Calculated properties

With r²SCAN+U, we obtain for NiPdRh2O6 (R3) a magnetic moment per atom of 0.0 μ_B/atom. With r2SCAN, we obtain for Hf3SnN (Cmcm) a formation enthalpy of -1.0 eV atom⁻¹. Calculations on KBaPb2Hf2TiTaS12 (P1) with r2SCAN yield a formation enthalpy of -1.4 eV atom⁻¹. With r²SCAN+rVV10, we obtain for YAlS3 (100) (Pnma) an E_surf of 0.9 J/m^2. Calculations on the (10-10) surface of GeSi9C10 (P3m1) with r2SCAN (remark: may be polar) yield an E_surf of 3.8 J/m^2. With r²SCAN+rVV10, we obtain for Sm12Ni27Sb20 (P-6) a shear modulus G of 41 GPa and an E of 109 GPa. Calculations on BiMnHfO5 (Pbam) with r²SCAN+U yield a max. atomic moment of 3.35 μB, a magnetisation μ0M of 0.00 T and an E(lowest non-FM order) − E(FM) of -24 meV per magnetic atom. Calculations on BiGa2Te2 (R3m) with HSE06+D3 yield a ρ of 6.68 g/cm^3. Calculations on RbPrS2 (R-3m) with HSE06 yield a HSE06 main Raman peak position in the region above 50 cm⁻¹ of 201 cm⁻¹, a HSE06 differential Raman cross section per unit volume of the most intense peak above 50 cm⁻¹ of 244.1 10⁻⁹ per cm and steradian, a total Raman dS/dΩ (HSE06, non-LO modes with ω > 50 cm⁻¹) of 283.4 10⁻⁹ per cm and steradian, an area of the most intense Raman band as a percentage of the total spectral area (HSE06) of 86 % and a frequency of the highest optical mode at Γ calculated with the HSE06 hybrid functional, neglecting LO–TO splitting of 255 cm⁻¹. With r²SCAN+rVV10, we obtain for beta-sulfur trioxide (101) (P21/c) an E_surf of 0.1 J/m^2. With r²SCAN+D4, we obtain for GeBr2 (germanium dibromide) (R-3m) a ρ of 4.32 g/cm^3 and an energy relative to competing phases of 28 meV/atom. With r²SCAN+U, we obtain for Li2ZnTiO4 (C2/m) (no spin) a computed smallest direct gap of 2.45 eV. With r²SCAN+rVV10, we obtain for the (103) surface of ThSnN (P4/nmm) an E_surf of 1.2 J/m^2. Calculations on BONH2 (Pna21) with HSE06 yield a computed electronic band gap of 7.2 eV. With r2SCAN, we obtain for Y3Cu2AuTe6 (P31m) a magnetic moment per atom of 0.0 μ_B/atom. Calculations on KTlCdSe3 (Cc) with HSE06 yield a computed smallest direct gap of 1.61 eV. With G0W0@r²SCAN, with spin-orbit coupling where it matters, at 300 K, we obtain for Tl2Si2O5 (Fm-3m) a hole DOS effective mass (G0W0) of 6.00 m_0. Calculations on ZnO (P42/mnm) with HSE06 yield a density of states effective mass for electrons mde with the HSE06 hybrid functional of 0.27 m_0, an electron complexity factor (HSE06) of 1, a minimum eigenvalue of the electron effective mass tensor at the HSE06 level of 0.26 m_0, a HSE06 electron effective mass along the heaviest direction of 0.28 m_0, an assured HSE06 conduction-band complexity factor of 1 and an assured electron DOS mass mde calculated with the HSE06 hybrid functional of 0.27 m_0. Calculations on NaTlSe (P3m1) with r²SCAN+rVV10 yield an average volume per atom of 29 A^3/atom. With r2SCAN, we obtain for Cs11In2O6 (P21/c) a magnetic moment per atom of 0.0 μ_B/atom. With HSE06, we obtain for GaSiS (R-3m) a computed smallest direct gap of 1.87 eV. With PBEsol, we obtain for Hf2ZrB2C2 (R3m) a phonon-limited resistivity along the most conductive direction at 300 K, including spin-orbit coupling of 10.09 micro-ohm cm, an electrical resistivity anisotropy ratio (max/min) including spin-orbit coupling of 1.15, an electrical resistivity due to phonon scattering at 77 K in the Ziman approximation, with spin-orbit interaction of 0.75 micro-ohm cm, a temperature coefficient of the phonon-limited resistivity at 300 K with spin-orbit coupling of 0.514 % per K, a τ_Drude (300 K, SOC) of 30.0 fs and a ħω_p (PBEsol+SOC) of 3.84 eV. With r2SCAN, we obtain for TaO (tantalum monoxide) (Pm-3m) a bulk modulus B of 283 GPa. Calculations on Rb16PdGe7Cl46 (I4/mmm) with r²SCAN+rVV10 yield a magnetic moment per atom of 0.0 μ_B/atom.